First-principles data

[r²SCAN on r²SCAN+rVV10 geometries] SiO2 (amorphous, Si-CH3 coverage 4.1 nm⁻²), C atom (in a molecule with no bond to the surface; bonded to 3 H and N; one of 4 alike) of intact adsorbed Zr(NEtMe)4, coverage 0.69 × 10¹⁴ cm⁻² (remark: one small patch, and a learned potential made the glass): ground-state Bader charge of C = 0.35 e, final-state partial charge on C from Bader analysis, including the charge of the core hole = -0.76 e, Bader electron gain ΔN of the adsorbate in response to core ionization (overestimates the transferred charge) = 0.04, spread of initial-state C 1s binding-energy shifts over like sites (maximum minus minimum) = 0.25 eV
[HSE] polar o-ZrO2 co-doped with cation-site Nb (6.25%) and anion-site N (3.12%), stress-free, one Zr30Nb2O62N2 SQS, monodomain, 1 = long axis, 3 = polarization direction with fluorite as the nonpolar reference (remark: not checked against measurements): piezoelectric tensor component d33 = -1.4 pm/V, piezoelectric tensor component d31 = -6.2 pm/V, piezoelectric tensor component d32 = -3.0 pm/V, piezoelectric tensor component d15 = -5.4 pm/V, piezoelectric tensor component d24 = 8.3 pm/V, piezoelectric strain coefficient d33,f of a laterally clamped film, along c = -3.80 pm/V
[r²SCAN] C (Fd-3m), under a constant hydrostatic tension of 2 GPa, in shear on (111) along [11-2], other stresses relaxed, stress and strain counted from the hydrostatic state: Cauchy shear stress at 1.4% shear strain = 7.22 GPa, Cauchy shear stress at 3.5% shear strain = 17.7 GPa, Cauchy shear stress at 7% shear strain = 34.0 GPa, Cauchy shear stress at 10.5% shear strain = 48.9 GPa, Cauchy shear stress at 14% shear strain = 62.1 GPa, Cauchy shear stress at 17.5% shear strain = 73.4 GPa
[PBEsol + Boltzmann transport] Ru2Al3(110) substrate with the Os2Al3-type structure and a thin melt-quenched SiO2 coating, layer with 39 atoms nm⁻², mean of 2 structures, cell cross-section 155 Å² (remark: the same calculation in r2SCAN missed its lab check on pure metals; a learned potential made the layer): degree of diffuse electron scattering, 1 - p (0 when purely specular) = 0.827, excess resistivity × film thickness per surface, thick-film limit, mean over current directions = 40.95 μΩ cm nm, resistivity increase due to surface scattering times film thickness, per surface, for thick films carrying current along [1-10] = 27.46 μΩ cm nm, resistivity increase due to surface scattering times film thickness, per surface, for thick films carrying current along [001] = 54.44 μΩ cm nm
[unimolecular rate theory on r²SCAN-D4//PBE0-D3(BJ)] gaseous HBr, N2 bath gas at 100 Pa, reactant at 10 Pa (remark: the same calculation in ωB97M-V missed its lab check on main-group rates): log10 of the upper limit to the total single-step unimolecular decomposition rate in s⁻¹ at 100 °C = -43.0, log10 of the upper limit to the total single-step unimolecular decomposition rate in s⁻¹ at 200 °C = -32.5, log10 of the upper limit to the total single-step unimolecular decomposition rate in s⁻¹ at 300 °C = -25.7, log10 of the upper limit to the total single-step unimolecular decomposition rate in s⁻¹ at 400 °C = -20.9
[r²SCAN + T-matrix and Boltzmann transport] 3C-carborundum (F-43m, No. 216), In substitutional on C, defect charge +2, spin moment 3 μB, concentration 1·10²⁰ cm⁻³, RTA solution at T = 300 K, neglecting scattering by free electrons and holes (remark: this method missed its lab check on dopants that give free carriers; the defect's scattering is probably a little low; leaves out scattering by the defect's spin or reorientation; may not be converged in the phonon mesh): phonon frequency at 50% cumulative lattice thermal conductivity = 4.2 THz, phonon MFP at 50% thermal conductivity accumulation = 270 nm
[RPBE//rev-vdW-DF2] CH3NH2(ads) → CH3NH(ads) + H(ads) on NiAl(110) with mixed Al/Ni termination (remark: not checked against measurements): reaction energy relative to isolated adsorbed species, without coadsorbate interactions = 0.46 eV
[r²SCAN] amorphous InGaZnO4 cooled from the melt at 270 K/ps, O atom (bonded to 2 In and 1 Ga; 3.05 Å from the defect) at interstitial H (charge -1; as a hydroxyl; nearest metals In at 2.7 Å, In at 2.8 Å, Ga at 3.2 Å, In at 3.5 Å and Zn at 3.5 Å) (remark: not checked against measurements; a learned potential made the glass; it may ionize in a larger cell; metals trap two of the electrons, and in HSE06 such forms are almost never as stable as charge +1; without the cell's charged background, about 0.2 eV higher per unit of positive charge; with the core hole its sign may differ): initial-state contribution to the O 1s binding energy shift from the average over O atoms in the defect-free film = -0.02 eV, initial-state contribution to the O 1s binding energy shift, referenced to the same atom with no defect present = 0.03 eV
[HISS] normal As–As bond in the vicinity of the In0.5Ga0.5As(001)/Al2O3 interface (In0.5Ga0.5As with As termination), 1.2 Å into the In0.5Ga0.5As from interface 2, the lower As-terminated (001) face of In0.5Ga0.5As against Al2O3, total charge 0, reaction: As-As + H2 → As-H + H-As (remark: one path at one site in one model; not checked against measurements): reaction energy, ΔE = -0.22 eV
[r²SCAN molecular dynamics] bare monoclinic HfO2(-111), one impact of a neutral 50 eV Ar atom, incident along the normal, on a line that passes 0.80 Å from O 1.2 Å below the top and 1.59 Å from Hf 1.2 Å below the top, slab at 0 K (remark: one trajectory, not a mean): maximum penetration depth of Ar below the topmost surface atom (negative if above it) = 2.99 angstrom, projectile–Hf d_min over the whole run = 1.71 angstrom, projectile–O d_min over the whole run = 1.51 angstrom, maximum O recoil energy in the slab = 14.25 eV, maximum Hf recoil energy in the slab = 4.91 eV
[rev-vdW-DF2] HCl* + O* → OH* + Cl* step on the Al-terminated (100) facet of RuAl: stretched Cl-H bond length in the TS geometry (bond breaking) = 1.30 angstrom, transition-state H–O distance for the bond being formed = 4.09 angstrom, TS imaginary mode frequency with a frozen slab (absolute value) = 174 1/cm, q_Bader(ads) at the TS = -1.64 e, ZPE correction to the forward barrier = 0.00 eV
[r²SCAN] 3C-SiC (space group F-43m) with 0.926% of the Si atoms replaced by Sb (4.5×10²⁰ cm⁻³), neutral dopants arranged periodically, fixed undoped r2SCAN cell, without spin-orbit interaction (remark: the same calculation in HSE06 missed its lab check): computed ΔEg on doping (host-like band edges) = -0.012 eV
[r²SCAN on r²SCAN+rVV10 geometries] Si(111), with one OH on each top Si atom, surface Si atom (bonded to 4 Si; 2.4 Å below the surface's top heavy atom; one of 9 alike) (remark: an idealized termination): ground-state Bader charge of Si = -0.01 e, final-state partial charge on Si from Bader analysis, including the charge of the core hole = -1.57 e
[rev-vdW-DF2] elementary step CHCHCHCCHO* + * → CHCHCHCCO* + H* on Cu(111) (remark: not checked against measurements): reaction energy relative to isolated adsorbed species, without coadsorbate interactions = 0.45 eV
[r²SCAN] amorphous 1:3:2 indium-gallium-zinc oxide, O atom (neighbours Ga at 1.83 Å (which has 4 O), Zn at 1.97 Å (3 O), In at 2.12 Å (5 O); H at 2.08 Å; 2.08 Å from the defect) at an O vacancy holding two H (charge +1; as two H on metals; the missing O was bonded to 1 In, 1 Ga and 2 Zn; nearest metals Ga at 1.7 Å, Zn at 1.9 Å, Zn at 2.3 Å, In at 2.8 Å and Zn at 3.5 Å) (remark: a learned potential made the glass; this form is never the stable one in HSE06): isotropic ¹⁷O hyperfine constant a_iso = -107 MHz, ¹⁷O hyperfine coupling Axx (smallest-magnitude principal value) = -73.0 MHz, intermediate-magnitude ¹⁷O A-tensor principal component = -74.0 MHz, ¹⁷O hyperfine principal value (largest in magnitude) = -175 MHz
[HSE] H at an interstitial site in amorphous Ga-Zn oxide (Ga:Zn = 1:2 at. ratio), 156-atom model no. 2, EF = E_CBM, chemical potential from ½H2 (remark: a learned potential made the glass; not checked against measurements; includes a lasting rearrangement of the glass): E_form at the most stable site (OH beside 2 trapped e⁻, q = -1) = 0.24 eV